We ran PBEsol on NbLiS$_{3}$ (No. 148) ([1$\bar{1}$00] axis strained uniaxially by +1.5%) and found that its energy relative to the unstrained cell is 0.866 meV/atom and its uniaxial stress, positive in tension is 1.062 GPa.
We ran r2SCAN on a sheet of CdZnCl4 (+3% biaxial strain in its plane) and found that its computed band gap is 4.5 eV.
We ran PBEsol on Mo$_{2}$WN$_{3}$ (No. 12) ([001] axis strained uniaxially by -1.2%) and found that its volume is 10 Å³/atom.
When cubic TiBaO$_{3}$ (No. 221) (optimization started from an orthorhombic Pmmm cell) is calculated with PBE+U, the energy relative to the P4mm structure is 0.05 meV/atom.
When NbTiB$_{4}$ (No. 191) is calculated with WC, the volume is 9 Å³/atom.
We ran PBE on Ga$_{5}$InP$_{6}$ (No. 8) and found that its longitudinal speed of sound in a polycrystal is 5.711 km/s, its transverse speed of sound in a polycrystal is 3.350 km/s and its elastic Debye temperature is 396.0 K.
We ran r2SCAN on ordered Sn$_{0.875}$Ge$_{0.125}$ (No. 215) ((110) plane strained biaxially by +1.5%) and found that its density of states within about 0.2 eV of the Fermi level is 0.068 states/eV per atom.
We ran PET-OMAD-S (machine-learned potential) on GaSc$_{2}$BiN$_{4}$ (No. 12) and found that its bulk modulus is 167 GPa.